Simulation summary

When a (001)-oriented MnNi₂ surface (No. 141) (5.4 Å film) is calculated with LDA, the N(E) within ~0.2 eV of E_F is 1.336 states/eV per atom and the maximum site-projected spin moment is 3.426 μ_B.
We ran r2SCAN+D3(BJ) on a neutral Al vacancy in AlSCl (No. 11) (48-atom cell) and found that its average outward displacement of the defect's nearest neighbors is -0.305 Å and its max. displacement of host atoms is 1.241 Å.